DFT results

1. BaNb2O4 (Pbcm): r2SCAN meta-GGA mass density 6.42 g/cm3, energy above the lowest-energy combination of other phases 44 meV atom⁻¹, E_coh per atom 6.60 eV/atom
2. Ti5Te2 (I4/mmm): r²SCAN+D4 mass density 5.64 g/cm3, DOS(EF) 0.619 per eV per atom
3. Tl2HgPt3 (P6/mmm): r2SCAN meta-GGA mass density 15.32 g/cm3, energy above the lowest-energy combination of other phases 16 meV atom⁻¹, E_coh per atom 3.74 eV/atom, DOS(EF) 0.417 per eV per atom
4. ReYLiH6 (F-43m): r2SCAN meta-GGA mass density 5.60 g/cm3, E_coh per atom 3.40 eV/atom
5. CsH2F3 (C2): r2SCAN meta-GGA mass density 3.17 g/cm3, energy above the lowest-energy combination of other phases 18 meV atom⁻¹, E_coh per atom 3.52 eV/atom
6. Cd2Rh (P4/mmm): DFT (PBE) mass density 8.47 g/cm3, energy above the lowest-energy combination of other phases -70 meV atom⁻¹, E_coh per atom 2.56 eV/atom, DOS(EF) 0.33 per eV per atom
7. AlPtRhLi (F-43m): DFT (PBEsol) mass density 10.83 g/cm3, DOS(EF) 0.27 per eV per atom
8. CaBaF8 (P2/m): r²SCAN+rVV10 mass density 3.26 g/cm3, energy above the lowest-energy combination of other phases 133 meV atom⁻¹, E_coh per atom 3.62 eV/atom
9. NaBi2InO6 (P3): r2SCAN meta-GGA mass density 7.83 g/cm3, energy above the lowest-energy combination of other phases 53 meV atom⁻¹, E_coh per atom 3.88 eV/atom
10. WC-type NbN (P-6m2): r2SCAN meta-GGA mass density 8.17 g/cm3, energy above the lowest-energy combination of other phases -97 meV atom⁻¹, E_coh per atom 6.94 eV/atom, DOS(EF) 0.08 per eV per atom; vs experimental value: NbN (NaCl type, Fm-3m): cohesive energy = 7.405 eV per atom; NbN (phase not stated): density = 8470 kg/m³
11. K4Ba2Bi2O (I4/mmm): r²SCAN+rVV10 mass density 4.74 g/cm3, energy above the lowest-energy combination of other phases 4 meV atom⁻¹, E_coh per atom 2.95 eV/atom
12. AgKI2 (Cmc2_1): r²SCAN+rVV10 mass density 4.51 g/cm3, energy above the lowest-energy combination of other phases 16 meV atom⁻¹, E_coh per atom 2.72 eV/atom